transition-state theory on optB88-vdW//r2SCAN+rVV10 (no better than guessing on published processes) gives the initial uptake of (cyclopentadienyl)trimethoxohafnium with no inhibitor on clean Cu(111) vs. amorphous Al2O3 with 7.2 OH/nm² (precursor partial pressure 10 Pa) (remark: r2SCAN+rVV10 missed its lab check on sticking probabilities; first steps on ideal surfaces, not a film's selectivity; one patch of a glass that a learned potential made; the limits are for a further step that takes 1 s or no time; the slab has a lower form; this approach missed its lab check on selectivity) a log10 uptake-rate ratio, Cu(111) over Al2O3, at 150 °C (lower bound) of -5.4 and a log10 uptake-rate ratio, Cu(111) over Al2O3, at 350 °C (lower bound) of -7.3.